First-principles data

Crystal; Symmetry; Theory; Magnetic moment [μB/atom]
cubic NaS3SiSr3; I-43m, No. 217; DFT-r2SCAN; 0.00